r2SCAN+rVV10 gives the reaction SiH3CH3(g) → SiH2CH3* + H* (dissociative adsorption) at two neighbouring atoms of a step's edge (bare Si and bare Si) on otherwise hydrogen-terminated Si(001) 2x1 surface with non-rebonded SB-type steps (A = 4.73 nm² per surface cell) a length of the new Si-Si bond in the product of 2.35 Å and a length of the new H-Si bond in the product of 1.50 Å.